{"formula": "La2AsN", "sg": "R-3m", "xc": "r²SCAN+rVV10", "shear modulus [GPa]": 43, "Young's modulus [GPa]": 111}
{"formula": "Zr3Te2", "sg": "I4/mmm", "xc": "DFT-LDA", "shear modulus [GPa]": 44, "Young's modulus [GPa]": 106}
{"formula": "CuHfSi", "sg": "Pnma", "xc": "r2SCAN meta-GGA", "shear modulus [GPa]": 95, "Young's modulus [GPa]": 239}
{"formula": "Rh2Zr3LiN", "sg": "Fd-3m", "xc": "r2SCAN meta-GGA", "shear modulus [GPa]": 69, "Young's modulus [GPa]": 182}
{"formula": "LiBiO4H2", "sg": "P1", "xc": "r²SCAN+D4", "shear modulus [GPa]": 29, "Young's modulus [GPa]": 74}
{"formula": "Cd2YbCa2As2Se2", "sg": "R-3m", "xc": "r2SCAN meta-GGA", "shear modulus [GPa]": 35, "Young's modulus [GPa]": 86}
{"formula": "SbAs", "sg": "P213", "xc": "r²SCAN+rVV10", "shear modulus [GPa]": 9, "Young's modulus [GPa]": 25}
{"formula": "CaCN2", "sg": "R-3m", "xc": "r²SCAN+rVV10", "shear modulus [GPa]": 16, "Young's modulus [GPa]": 45}
{"formula": "MnGaP2O8", "sg": "P-1", "xc": "r²SCAN+U", "shear modulus [GPa]": 67, "Young's modulus [GPa]": 167}
{"formula": "Al12Ni17Si20", "sg": "I-43m", "xc": "r2SCAN meta-GGA", "shear modulus [GPa]": 81, "Young's modulus [GPa]": 208}
{"formula": "Sc18Cs2S21", "sg": "P-62m", "xc": "r2SCAN meta-GGA", "shear modulus [GPa]": 41, "Young's modulus [GPa]": 102}
{"formula": "AlGa2Ni3", "sg": "P6/mmm", "xc": "r2SCAN meta-GGA", "shear modulus [GPa]": 84, "Young's modulus [GPa]": 211}
{"formula": "Hg5Zn3S8", "sg": "I-4m2", "xc": "r2SCAN meta-GGA", "shear modulus [GPa]": 20, "Young's modulus [GPa]": 54}
{"formula": "Zn3HgBaTe5", "sg": "P213", "xc": "r²SCAN+rVV10", "shear modulus [GPa]": 18, "Young's modulus [GPa]": 47}
{"formula": "BeSnN2", "sg": "Pna21", "xc": "r²SCAN+rVV10", "shear modulus [GPa]": 104, "Young's modulus [GPa]": 259}
{"formula": "Zn2Ir4NaKGe4", "sg": "Pmma", "xc": "r²SCAN+rVV10", "shear modulus [GPa]": 36, "Young's modulus [GPa]": 89}
{"formula": "Pm2Sn2O7", "sg": "Fd-3m", "xc": "r²SCAN+rVV10", "shear modulus [GPa]": 98, "Young's modulus [GPa]": 250}
{"formula": "CdCu2GeSe3S", "sg": "Cm", "xc": "r2SCAN meta-GGA", "shear modulus [GPa]": 26, "Young's modulus [GPa]": 69}
{"formula": "LuGe", "sg": "P-62m", "xc": "r2SCAN meta-GGA", "shear modulus [GPa]": 49, "Young's modulus [GPa]": 121}
{"formula": "Mo2SiS6", "sg": "Aem2", "xc": "r²SCAN+rVV10", "shear modulus [GPa]": 18, "Young's modulus [GPa]": 45}
{"formula": "AgBaP", "sg": "P63/mmc", "xc": "r²SCAN+rVV10", "shear modulus [GPa]": 37, "Young's modulus [GPa]": 93}
{"formula": "Zr2HfKO2N2", "sg": "R3m", "xc": "r2SCAN meta-GGA", "shear modulus [GPa]": 92, "Young's modulus [GPa]": 232}
{"formula": "SnFe3Ge", "sg": "R-3m", "xc": "r2SCAN meta-GGA", "shear modulus [GPa]": 49, "Young's modulus [GPa]": 126}
{"formula": "Pt2NiSi6", "sg": "Immm", "xc": "r2SCAN meta-GGA", "shear modulus [GPa]": 32, "Young's modulus [GPa]": 91}